Compound & Space group & System & Functional & Remark & Result \\
\hline
O vacancy capturing one H in amorphous In-Hf-O (In:Hf = 5:1) & - & one H–In bond (1.91 Å) and one H–Hf bond (2.14 Å), first O neighbour of H at 2.32 Å, defect in the 0 charge state & r²SCAN & a learned potential made the glass & net charge on H by Bader partitioning -0.52 e \\
NiSi2 & Fm-3m, cubic & H at an interstitial site, another low-energy configuration, H with 1 neighboring Ni, 1.57 Å from the closest Ni site of the perfect crystal & r²SCAN & - & QTAIM atomic charge q(H) -0.30 e; H Bader volume 3.9 Å³ \\